First-principles data

rhombohedral ordered Ba₀.₅Sr₀.₅F (112̄0) surface in R3̄m, 11.0 Å film; r²SCAN-L; theoretical band gap 0.00 eV
orthorhombic CdMg₂S₂Se (100) surface in Cmc2₁, 18.5 Å film; HSE06; theoretical band gap 3.50 eV
Fr4K2ICl5 in P-3m1; r2SCAN; theoretical band gap 3.84 eV
tetragonal SnAgBaNaSe₄ (100) surface in I4̄, 7.4 Å film; r2SCAN; theoretical band gap 2.04 eV